[HSE06 + Boltzmann transport with a constant relaxation time] tetragonal YTe₂ (P4/nmm), relaxed using the r2SCAN functional (remark: the same calculation in r2SCAN missed its lab check on Hall coefficients for a constant mean free path; without dispersion, so weakly bound layers or chains may lie too far apart; may not be converged; so anisotropic that a polycrystal's value can lie far from the mean; numerically unsure, as it hardly conducts in one direction): low-field ordinary Hall constant at 295 K for a field applied along the a direction (positive if hole-like) = -17.1 ×10⁻¹⁰ m³/C, low-field ordinary Hall coefficient RH at 295 K for B ∥ c = 0.831 ×10⁻¹⁰ m³/C, directional mean of the ordinary Hall coefficient for ωcτ ≪ 1 at 295 K (RH < 0 for electrons) = -11.2 ×10⁻¹⁰ m³/C
[LAK on r²SCAN geometries] Si₃Ge (P-4m2) containing 1.5×10²¹ B atoms/cm³ in place of 12.5% of the Ge atoms, ordered alloy, neutral dopants in a periodic supercell, undoped r2SCAN lattice parameters, without SOC (remark: not checked against measurements): p/NA = 1
[RPBE] cubic silicon carbide (F4̄3m), under (111)[11̄0] shear, all other stress components relaxed (remark: not checked against measurements): critical engineering shear strain at the stress peak = 35 %
[B3LYP-D4/C-PCM with no outer waters] aqueous [LaCl2(H2O)7]⁺, capped square antiprismatic, singlet: highest harmonic vibrational frequency = 3830 cm^-1
[a collision-limit estimate on ωB97M-V//PBE0-D3(BJ)] gas-phase reaction SiH3(dmp) → SiH3 + dmp, dmp: 3-dimethylaminopropyl (remark: not checked against measurements): log10 of the upper limit to the high-pressure-limit rate constant (s⁻¹) at 200 °C = -20.6, log10 of the upper limit to the high-pressure-limit rate constant (s⁻¹) at 300 °C = -13.5, log10 of the upper limit to the high-pressure-limit rate constant (s⁻¹) at 400 °C = -8.6
[LAK on r²SCAN geometries] amorphous In-Ga-Zn oxide (In:Ga:Zn = 3:1:2), O atom (bonded to 2 In, 1 Ga and 1 Zn; 2.67 Å from the defect) at interstitial H (charge -1; as H on metal; nearest metals Zn at 1.7 Å, Zn at 1.7 Å, In at 3.0 Å, In at 3.2 Å and Ga at 3.3 Å) (remark: such values missed their lab check; a learned potential made the glass; the structure isn't a minimum in HSE06; usually not the lowest form at this charge; includes a lasting rearrangement of the glass): ¹⁷O quadrupolar coupling constant C_Q = 3.38 MHz
[LDA] antiparallel-stacked HfSe₂ bilayer (interlayer sliding, AbC AcB → AbC BaC), stacking listed bottom to top, anions in uppercase (remark: the same calculation in r2SCAN+rVV10 missed its lab check): shear domain wall width (Frenkel-Kontorova model) = 4.54 nm
[PBE0-D3(BJ) on r²SCAN+rVV10 geometries] densified non-crystalline SiO₂, reaction Si-O + H2O → Si-OH + H-O of one molecule with one Si-O bond, representative scissile bond of 1.63 Å, attacked Si center 4-fold coordinated by O, departing O 2-fold by Si with a bond angle of 131° (remark: barely checked against measurements; the glass is a bond-switching model; probably about 0.2 eV too low, to judge by coupled cluster on molecules; the attacked bond doesn't fully break): energy of the transition state with respect to the separated reactants (free molecule and glass) = 1.73 eV
[optB88-vdW//r²SCAN+rVV10] hydroxylated monoclinic ZrO2(-111), with 4.5 bridging OH per nm², reaction [C4H10O3P]H* + Ru(EtCp)2 → [C4H10O3P]Ru(EtCp)* + EtCpH (Ru(EtCp)2 = bis(ethylcyclopentadienyl)ruthenium) at a full inhibitor layer of butylphosphonic acid (bound by BuPO3H2 + OH* → PC4H10O3* + H2O; 4.5 per nm²), 1.33 nm² cell (remark: not checked against measurements; the reference layer relaxed to a lower form): ΔE‡ relative to the separated reactants = 2.03 eV, activation barrier relative to the adsorbed state = 3.12 eV, reaction energy to the adsorbed products, relative to the separated reactants = 1.06 eV, ΔE_rxn (separated reactants → separated products) = 2.33 eV
[scalar-relativistic MP2] single gas-phase pair of neutral P and Lu atoms, head-on approach along the lowest potential curve found, at the stated c.m. energy (remark: not checked against measurements): minimum internuclear distance at a collision energy of 1000 eV = 0.566 angstrom
[r²SCAN+rVV10] H/Si(100)-(2×1) with H-Si-Si-H dimers, etch step (*Si)2(*SiH)Si(OCH3) + H2O(g) → (*Si)2Si(OCH3)(OH) + *SiH2 (H2O breaking the Si-Si dimer bond), in-plane cell area of 1.18 nm² (remark: this method missed its lab check on barriers): Ea (from the adsorbed state) = 1.38 eV, saddle-point energy relative to the separated-reactant asymptote = 1.02 eV, backward barrier = 2.07 eV
[PBE0-D3(BJ)//ωB97X-D3(BJ)] the gas-phase dissociative ionization e⁻ + GeHF3 → GeHF2⁺ + F + 2 e⁻ (remark: not checked against measurements): thermodynamic energy threshold E_thr at 0 K = 14.31 eV
[r2SCAN] amorphous In-Zn-O with In:Zn = 1:3, O atom (bonded to 3 In and 1 Zn; 3.09 Å from the defect) at an O vacancy holding one H (charge -1; as H on metal; the missing O was bonded to 1 In and 3 Zn; nearest metals Zn at 2.0 Å, Zn at 2.1 Å, Zn at 2.4 Å, In at 2.5 Å and Zn at 3.1 Å) (remark: not checked against measurements; a learned potential made the glass; it may ionize in a larger cell; metals trap two of the electrons, and in HSE06 such forms are almost never as stable as charge +1; includes a lasting rearrangement of the glass; without the cell's charged background, about 0.2 eV higher per unit of positive charge; with the core hole its sign may differ): initial-state ΔBE(O 1s) vs. the O mean in the defect-free film = 0.10 eV, O 1s binding energy shift without final-state effects, relative to the same atom in the absence of the defect = 0.08 eV
[PBE0-D3(BJ) on r²SCAN+rVV10 geometries] amorphous SiC:H with a hydrogen content of 42 at.% (simulation cell Si₄₀C₄₄H₆₀), reaction Si-C + NH3 → Si-NH2 + H-C of one molecule with one Si-C bond, at one 1.91 Å bond picked for a low transition state and for a low product, with the attacked Si bonded to 1 H and 3 C, and the leaving C to 1 H and 3 Si at angles of 101°, 103° and 131° to the bond (remark: the glass is a bond-switching model): calculated HOMO–LUMO gap at Γ of the initial molecule-free cell = 4.47 eV, calculated Eg(Γ) of the cell in the reactant complex = 4.47 eV, calculated Eg(Γ) at the transition state = 4.16 eV, calculated band gap Eg of the simulation cell (Γ point, product) = 4.47 eV
[r²SCAN+rVV10] zinc-blende phase of Al₀.₆₇Sc₀.₃₃N in which beryllium substitution for 12.5% of the cations is compensated by vacancies on 4.17% of the nitrogen sublattice, unstressed, disorder represented by a single Al₂₆Sc₁₆Be₆N₄₆ quasirandom cell: effective coordination number of aluminum = 3.9, average bond length of Al = 1.899 angstrom, effective coordination number of scandium = 3.9, average bond length of Sc = 2.074 angstrom, effective coordination number of beryllium = 3.1, average bond length of Be = 1.729 angstrom
[r2SCAN] hexagonal lanthanum oxide, vacant O site, 0 charge state, on the 6-fold coordinated O site (O–La = 2.73 Å) (remark: such values missed their lab check): ΔEB(O 1s) relative to the perfect crystal (initial state, mean of 6 atoms 3.1 Å from the defect centre) = 0.02 eV, defect-induced change in the 1s binding energy of one oxygen atom 3.9 Å from the center of the defect (initial-state model, relative to the perfect crystal) = 0.00 eV, ΔEB(O 1s) relative to the perfect crystal (initial state, mean of 3 atoms 4.0 Å from the defect centre) = 0.00 eV, ΔEB(O 1s) relative to the perfect crystal (initial state, mean of 2 atoms 5.1 Å from the defect centre) = 0.06 eV